DFT results

Crystal & Space group & System & Method & Remark & Net spin moment of the cell [μB] & Largest spin moment on one atom [μB] \\
\hline
HgZnSeTe & R3m & In substituting for Zn, 1 in 7 & DFT-PBE & doubtful: the moment doesn't fit the electron count, so bands are partly filled on this k-mesh & 0.562 & 0.104 \\
demicheleite-(I) (BiSI) & - & Cl$_{S}$ defect, 1 in 8 & PBE+D3(BJ) & doubtful & 0.272 & 0.040 \\
CrReO$_4$ & P$\bar{4}$3m & N$_{O}$ defect, 3.12% N & DFT (r2SCAN) & - & 39 & 3.220 \\
hexagonal CsMgCl$_3$ & P6$_3$/mmc & neutral V$_{Cl}$ defect, 30-atom cell & PBE+D3(BJ) & - & 0.999 & 0.047 \\